Calculated properties

crystal & system & theory & shortest Zn-Zn distance within the cluster [Å] & shortest distance to a surface N atom [Å] & net Bader charge on the cluster [e] & net Hirshfeld spin moment on the cluster [μB] & adhesion energy against the free cluster frozen in this shape (positive if bound) [eV] \\
\hline
a 5-atom Zn cluster on bare TiN(100) & lowest heaped or upright form & r2SCAN+rVV10 & 2.51 & 2.13 & -0.07 & 0.0 & 3.76 \\